Simulation summary

HSE06 gives G-Pr₂Si₂O₇ (remark: 4f levels left out) a calculated smallest direct gap of 6.85 eV. r2SCAN + SOC gives Ca₃Li₄Ge₂N₆ [C2/m, monoclinic] an energy separation of the spin-split valence bands of 0.00 meV, an α (VB spin splitting) of 0.00 eV Å, a conduction-band spin splitting of 0.00 meV and a spin-splitting coefficient α_CB of 0.00 eV Å. r2SCAN gives the Y-Ni-Ga compound YNi₂Ga₂ [I4/mmm, tetragonal] a resistivity × MFP, worst axis of 12.9 ×10⁻¹⁶ Ω m². r2SCAN+U gives Mn(VO)2(PO4)2·4H2O [I4/m] a ⟨q_Bader⟩(Mn) of 1.66 e, a ⟨q_Bader⟩(V) of 2.17 e, a ⟨q_Bader⟩(H) of 0.64 e, a ⟨q_Bader⟩(P) of 3.89 e and a ⟨q_Bader⟩(O) of -1.35 e.